Simulation summary

NH2-treated C dangling bond (Si3 back-bonded) near the SiO2/4H-SiC interface on the polar faces, 1.0 Å into the 4H-SiC from interface 2, the C face, (000-1), of 4H-SiC against SiO2 by HISS (remark: one site in one model; one charge is only metastable; a lower structure may be missing; the defect moves or rebonds away from this site; its depth differs with its charge; the same calculation in HSE06 missed its lab check) => position of the +2/+1 charge transition level relative to the valence-band maximum of 4H-SiC -0.29 eV
a C vacancy near the interface of Al2O3 on 4H-SiC(0001), 4.0 Å into the 4H-SiC from interface 1, the Si face, (0001), of 4H-SiC against Al2O3, at a site bonded to 4 Si by TASK (remark: one site in one model; the same calculation in HSE06 missed its lab check) => position of the +2/+1 charge transition level relative to the valence-band maximum of 4H-SiC 1.26 eV, position of the +1/0 charge transition level relative to the valence-band maximum of 4H-SiC 1.31 eV, position of the 0/-1 charge transition level relative to the valence-band maximum of 4H-SiC 2.56 eV, position of the -1/-2 charge transition level relative to the valence-band maximum of 4H-SiC 2.41 eV